Simulation summary

According to HISS, an In dangling bond with two P and one O back bonds near the interface between HfO2 and In-terminated InP(001) (1.0 Å into the InP from interface 2, the lower cation-terminated (001) face of InP against HfO2) (remark: one site in one model; shallow levels aren't counted) has a sole stable charge state within the InP band gap of 1 e.